Calculations on Sr2Pb3GeSb3As [#8] with B3LYP (remark: doubtful: it includes the strain energy of another functional's geometry) yield a ΔE_mix vs. Cm Sr2Ge4Sb3As and Cm Sr2Pb4Sb3As of -0.496 meV atom⁻¹.